Simulation summary

formula & space group & system & method & result & lab value \\
\hline
SrRhGe & P4/nmm & - & r2SCAN+rVV10 & theoretical density 5.93 g/cm³; E_hull (compound itself excluded from the hull) -1 meV atom⁻¹; atomization energy per atom 4.69 eV per atom; D(E_F) 0.46 per eV per atom & - \\
TaO2(OCN) & P21 & - & r2SCAN & theoretical density 4.70 g/cm³; E_hull (compound itself excluded from the hull) 150 meV atom⁻¹; atomization energy per atom 6.61 eV per atom & - \\
SbS₂ & C2/m & - & r2SCAN & theoretical density 3.66 g/cm³; E_hull (compound itself excluded from the hull) 24 meV atom⁻¹; atomization energy per atom 3.05 eV per atom & - \\
HgPb₅Sn₂ & P4/mmm & - & r2SCAN & theoretical density 10.39 g/cm³; E_hull (compound itself excluded from the hull) 74 meV atom⁻¹; atomization energy per atom 2.56 eV per atom; D(E_F) 0.55 per eV per atom & - \\
LaPd2Si2 & I4/mmm & - & r2SCAN & theoretical density 7.38 g/cm³; D(E_F) 0.46 per eV per atom & - \\
Cs₂HfCl₆ & P3̄m1 & - & r2SCAN & theoretical density 3.81 g/cm³; E_hull (compound itself excluded from the hull) -66 meV atom⁻¹; atomization energy per atom 4.06 eV per atom & Cs2HfCl6 (Fm-3m): density 3.9 g/cm³ (single crystal) \\
VO(PO₄) & P4/n & - & r2SCAN & theoretical density 3.37 g/cm³; E_hull (compound itself excluded from the hull) -74 meV atom⁻¹; atomization energy per atom 5.61 eV per atom & - \\
Hg₂Mo₂O₇ & P1̄ & - & r2SCAN & theoretical density 7.04 g/cm³; E_hull (compound itself excluded from the hull) -7 meV atom⁻¹; atomization energy per atom 4.55 eV per atom & - \\
Ba₂SrWO₆ & Fm3̄m & - & r2SCAN & theoretical density 6.68 g/cm³; E_hull (compound itself excluded from the hull) 23 meV atom⁻¹; atomization energy per atom 6.06 eV per atom & - \\
PtSeI & P42/mmc & - & r2SCAN+rVV10 & theoretical density 8.36 g/cm³; E_hull (compound itself excluded from the hull) 10 meV atom⁻¹; atomization energy per atom 3.73 eV per atom; D(E_F) 0.21 per eV per atom & - \\
CsTa₃Te₃ & P6₃/m & - & r2SCAN+rVV10 & theoretical density 8.24 g/cm³; atomization energy per atom 5.24 eV per atom & - \\
Nowotny–Juza LiMgAs & - & - & r2SCAN & theoretical density 3.01 g/cm³; E_hull (compound itself excluded from the hull) -88 meV atom⁻¹; atomization energy per atom 2.95 eV per atom & - \\
Ge₂ICl₇ & R3 & - & rev-vdW-DF2 & theoretical density 2.62 g/cm³; E_hull (compound itself excluded from the hull) 18 meV atom⁻¹ & - \\
ScRu₂Si₂ & Pbcm & no spin & r2SCAN & theoretical density 6.91 g/cm³; atomization energy per atom 6.04 eV per atom; D(E_F) 0.65 per eV per atom & - \\
Y₂Mo₁₀Rh₃ & I4/mmm & - & PBEsol & theoretical density 9.84 g/cm³; D(E_F) 1.00 per eV per atom & - \\
Y(CO₃)Cl & P6̄m2 & - & r2SCAN & theoretical density 2.82 g/cm³; E_hull (compound itself excluded from the hull) 34 meV atom⁻¹; atomization energy per atom 6.03 eV per atom & - \\
AgAl₂SbTe₂ & I4̄m2 & - & r2SCAN+rVV10 & theoretical density 4.98 g/cm³; E_hull (compound itself excluded from the hull) 23 meV atom⁻¹; atomization energy per atom 3.40 eV per atom & - \\
TaV4Ru3 & Im-3m & - & r2SCAN+rVV10 & theoretical density 10.44 g/cm³; atomization energy per atom 6.33 eV per atom; D(E_F) 0.72 per eV per atom & - \\
BiPdTe & P3m1 & - & r2SCAN+rVV10 & theoretical density 9.62 g/cm³; E_hull (compound itself excluded from the hull) 57 meV atom⁻¹; atomization energy per atom 3.47 eV per atom; D(E_F) 0.46 per eV per atom & BiPdTe (michenerite, P213): density 10 g/cm³ (calculated from X-ray cell) \\
CaIn₂Se₄ & R3̄m & - & r2SCAN+rVV10 & theoretical density 5.41 g/cm³; E_hull (compound itself excluded from the hull) 46 meV atom⁻¹; atomization energy per atom 3.72 eV per atom & - \\
MnSn₂F₆ & Ccc2 & - & r2SCAN & theoretical density 4.89 g/cm³; E_hull (compound itself excluded from the hull) 31 meV atom⁻¹; atomization energy per atom 4.20 eV per atom & - \\
YbZnAlH & P4/nmm & - & PBE & theoretical density 7.08 g/cm³; E_hull (compound itself excluded from the hull) 32 meV atom⁻¹; atomization energy per atom 2.52 eV per atom; D(E_F) 0.57 per eV per atom & - \\
LaCo₂B₂ & I4/mmm & - & r2SCAN & theoretical density 7.01 g/cm³; E_hull (compound itself excluded from the hull) -56 meV atom⁻¹; atomization energy per atom 5.59 eV per atom; D(E_F) 0.40 per eV per atom & - \\
Hg2In4SeS7 & R3m & - & r2SCAN & theoretical density 5.80 g/cm³; E_hull (compound itself excluded from the hull) 7 meV atom⁻¹; atomization energy per atom 3.04 eV per atom & - \\
AgScS₂ & I4₁md & - & r2SCAN & theoretical density 4.58 g/cm³; E_hull (compound itself excluded from the hull) 47 meV atom⁻¹; atomization energy per atom 4.58 eV per atom & - \\
PrPd2Bi & Fm-3m & - & PBEsol & theoretical density 11.02 g/cm³; D(E_F) 0.36 per eV per atom & - \\
K₄P₃ & Cmcm & - & r2SCAN+rVV10 & theoretical density 2.02 g/cm³; E_hull (compound itself excluded from the hull) 6 meV atom⁻¹; atomization energy per atom 2.57 eV per atom; D(E_F) 0.29 per eV per atom & - \\
Hg₂SO₄ & P2/c & - & r2SCAN & theoretical density 6.98 g/cm³; E_hull (compound itself excluded from the hull) -78 meV atom⁻¹; atomization energy per atom 3.23 eV per atom & - \\
LaNi₂B₂C & I4/mmm & - & PBEsol & theoretical density 7.06 g/cm³; D(E_F) 0.37 per eV per atom & - \\
Nb₃Ru₅B₂ & P4/mbm & - & r2SCAN & theoretical density 10.08 g/cm³; E_hull (compound itself excluded from the hull) -57 meV atom⁻¹; atomization energy per atom 6.83 eV per atom; D(E_F) 0.20 per eV per atom & - \\
ScNiAs & P-62m & - & r2SCAN+rVV10 & theoretical density 6.58 g/cm³; E_hull (compound itself excluded from the hull) 39 meV atom⁻¹; atomization energy per atom 5.13 eV per atom; D(E_F) 0.29 per eV per atom & - \\
CsAu & Pm3̄m & - & r2SCAN+rVV10 & theoretical density 7.45 g/cm³; E_hull (compound itself excluded from the hull) -20 meV atom⁻¹; atomization energy per atom 2.61 eV per atom & density 7.065 g/cm³ (CsCl type) \\